Calculated properties

* RhV2S6 [C2/m]: r2SCAN+rVV10 intraband plasma frequency 2.24 eV, square root of the mean-square Fermi velocity 2.81 ×10⁵ m/s, product of resistivity and mean free path 31.0 ×10⁻¹⁶ Ω m², ωp,min 0.93 eV, highest plasma frequency ωp in any direction 3.42 eV, ρλ product along the best axis 13.8 ×10⁻¹⁶ Ω m²